{"compound": "Th4N", "space_group": "Pm-3m", "method": "the bands' velocities (r2SCAN, with PBEsol's spin-orbit correction)", "Drude plasma frequency from r2SCAN, SOC-corrected where applicable [eV]": 4.37}
{"compound": "DyP", "space_group": "Fm-3m", "method": "phonons alone in r2SCAN, at 300 K", "electron MFP at 300 K (r²SCAN, incl. SOC correction if any) [nm]": 28.2, "resistivity due to phonon scattering at 300 K, calculated with the r2SCAN functional and any correction for spin-orbit interaction [uOhm cm]": 30.01}
{"compound": "Fe4AlGe(10-10)", "space_group": "P3m1", "method": "DFT-r2SCAN", "E_surf [J/m²]": 1.8}
{"compound": "Zr2NbC(11-2)", "space_group": "C2/m", "method": "DFT-r2SCAN", "WF [eV]": 3.5}
{"compound": "BiScO4", "space_group": "P2/c", "method": "DFT-HSE06", "calculated band gap [eV]": 2.6}
{"compound": "CaAuGa(210)", "space_group": "Pnma", "method": "DFT-PBEsol", "WF [eV]": 3.4}
{"compound": "Ca3Se2S", "space_group": "Cc", "method": "r2SCAN+rVV10", "lattice thermal conductivity along the a axis at 300 K from the Boltzmann transport equation with r2SCAN [W m-1 K-1]": 3.08, "lattice thermal conductivity along the b axis at 300 K (BTE, r2SCAN) [W m-1 K-1]": 2.69, "lattice thermal conductivity along [001] at 300 K obtained by solving the BTE with r2SCAN force constants [W m-1 K-1]": 3.09, "phonon MFP at 50% of cumulative κ_L at 300 K from the Boltzmann transport equation with r2SCAN [nm]": 16.1, "isotropic average of the lattice thermal conductivity tensor at 300 K without isotopic disorder (phonon Boltzmann equation, r2SCAN meta-GGA) [W m-1 K-1]": 2.97, "relative weight of four-phonon processes in the scattering of heat-conducting phonons at 300 K (r2SCAN Boltzmann transport) [%]": 9.2}
{"compound": "Be2TeSe", "space_group": "I-42d", "method": "r2SCAN's bands fitted to HSE06's (with spin-orbit coupling)", "HSE06 band gap of the underlying bands, including spin–orbit coupling [eV]": 2.72}